Calculated properties

Ac2TcO5 (I4/m) by DFT-r2SCAN -> minimum Tc–O interatomic distance 1.92 Å, minimum Ac–O interatomic distance 2.49 Å
Ba$_6$AgAs (P-31c) by DFT-r2SCAN -> minimum Ba–As interatomic distance 3.25 Å, minimum Ba–Ag interatomic distance 3.39 Å
aluminium metaphosphate (AlP$_3$O$_9$) (Cc) by DFT-r2SCAN -> minimum P–O interatomic distance 1.48 Å, minimum Al–O interatomic distance 1.86 Å
Sc$_3$CoAl$_3$Si$_2$ (P-62m) by DFT-r2SCAN -> minimum Co–Al interatomic distance 2.51 Å, minimum Al–Si interatomic distance 2.57 Å, minimum Sc–Co interatomic distance 2.66 Å
NiTi$_4$S$_8$ (R-3m) by DFT-r2SCAN -> minimum Ti–S interatomic distance 2.42 Å, minimum Ni–S interatomic distance 2.47 Å
AcHSe (P6$_3$/mmc) by DFT-r2SCAN -> minimum Ac–H interatomic distance 2.48 Å, minimum Ac–Se interatomic distance 3.23 Å
Cs3CdIn3Br8 (R-3m) by r2SCAN+rVV10 -> minimum Cd–Br interatomic distance 2.82 Å, minimum In–Br interatomic distance 3.29 Å, minimum Cs–Br interatomic distance 3.52 Å
BiAlS$_3$ (P2$_1$/c) by r2SCAN+rVV10 -> minimum Al–S interatomic distance 2.30 Å, minimum Bi–S interatomic distance 2.58 Å